We ran DFT (r2SCAN) on silicon carbide [F-43m] (in shear on (110) along [001], other stresses relaxed) and found that its lowest phonon frequency on a small supercell's q-grid at shear strain γ = 24.5% (zone-center acoustic modes omitted, negative for an unstable mode) is 6.78 THz.
We ran DFT (r2SCAN) on vanadium [Im-3m] (in tension along [111], other stresses relaxed) (remark: past the first instability in r2SCAN) and found that its lowest phonon frequency at 27.5% tensile strain (small-supercell wavevectors, translational modes excluded, negative if imaginary) is 0.74 THz, its lowest phonon frequency at 30% tensile strain (small-supercell wavevectors, translational modes excluded, negative if imaginary) is -1.10 THz and its lowest phonon frequency at 35% tensile strain (small-supercell wavevectors, translational modes excluded, negative if imaginary) is -2.52 THz.
We ran DFT (r2SCAN) on copper [Fm-3m] (in shear on (110) along [001], other stresses relaxed) (remark: past the first instability in r2SCAN) and found that its lowest phonon frequency on a small supercell's q-grid at shear strain γ = 17.5% (zone-center acoustic modes omitted, negative for an unstable mode) is 1.22 THz.